First-principles data

Within DFT (r2SCAN), Mn4FeCo2 in R-3m is found to have a ΔHf of 0.1 eV per atom.
Within r2SCANh, ZnInBS4 in I-4 is found to have a ΔHf of -0.7 eV per atom.
Within r2SCAN+U, Rb3Na2Ni2F12 in R3m is found to have a ΔHf of -2.5 eV per atom.
IrBe2 in P4/nmm was studied in DFT (r2SCAN), where its ΔHf equals -0.4 eV per atom.
ScPt2 in Immm was studied in DFT (r2SCAN), where its ΔHf equals -1.0 eV per atom.
Sr2NiAl2O7 in P-42_1m was studied in DFT (r2SCAN), where its ΔHf equals -2.6 eV per atom.
Y2IrAu in Fm-3m was studied in DFT (PBE), where its ΔHf equals -0.8 eV per atom.
Within DFT (PBEsol), A15 Ti3Sb is found to have a ΔHf of -0.4 eV per atom.
Within DFT (r2SCAN), Cr3O5 in C2/c is found to have a ΔHf of -2.3 eV per atom.
Within hybrid DFT (HSE06), Na2PtS3 in C2/m is found to have a ΔHf of -0.8 eV per atom.
Within DFT (r2SCAN), Co2ZrIn in Fm-3m is found to have a ΔHf of -0.3 eV per atom.
Within DFT (r2SCAN), Na2Tl3MnS4 in P1 is found to have a ΔHf of -0.8 eV per atom.
Rb2NiMnCl6 in P4/mmm was studied in r2SCAN+U, where its ΔHf equals -1.7 eV per atom.
TlBiI4 in P2/c was studied in r2SCAN+rVV10, where its ΔHf equals -0.6 eV per atom.
Within DFT (r2SCAN), Ag3AsCl6 in P2_1 is found to have a ΔHf of -0.7 eV per atom.
LiCoBe4 in F-43m was studied in DFT (r2SCAN), where its ΔHf equals 0.0 eV per atom.
Within DFT (PBE), IrPS in Pmn2_1 is found to have a ΔHf of -0.7 eV per atom.
Within r2SCAN+rVV10, Ra2BaAg3P3 in P-62m is found to have a ΔHf of -0.8 eV per atom.
Zn3SiSb2Te2 in P-4m2 was studied in r2SCANh, where its ΔHf equals -0.3 eV per atom.
K3Sc3Zr2O10 in Cmcm was studied in r2SCAN+rVV10, where its ΔHf equals -3.3 eV per atom.
MnCrF6 in R-3 was studied in DFT (r2SCAN), where its ΔHf equals -2.9 eV per atom.
Within DFT (PBE), CsK4FeO4 in I-4 is found to have a ΔHf of -1.2 eV per atom.
Cd3ZnSe4 in I-42m was studied in r2SCAN+rVV10, where its ΔHf equals -0.7 eV per atom.
Within DFT (r2SCAN), CuCl in P3 (spin-paired calculation) is found to have a ΔHf of -0.5 eV per atom. When CuCl (nantokite, F-43m) is measured, the formation enthalpy is -137.2 kJ/mol (298 K).
Fe5F12 in Cmmm was studied in r2SCAN+U, where its ΔHf equals -2.5 eV per atom.
YMnC in P42/nnm was studied in DFT (r2SCAN), where its ΔHf equals -0.3 eV per atom.
Within DFT (r2SCAN), EuRhSn2 in Cmcm is found to have a ΔHf of -0.7 eV per atom.
RbCuCl3 in Pbcn was studied in r2SCAN+rVV10, where its ΔHf equals -1.4 eV per atom.
Within DFT (PBE), Cu2Mn3O8 in C2/m is found to have a ΔHf of -1.3 eV per atom.
Ba2Mn3FeSb4 in Cmme was studied in DFT (r2SCAN), where its ΔHf equals -0.6 eV per atom.
Lu3BC3 in Cmcm was studied in DFT (r2SCAN), where its ΔHf equals -0.6 eV per atom.
Re4BC in P-6m2 was studied in DFT (r2SCAN), where its ΔHf equals -0.2 eV per atom.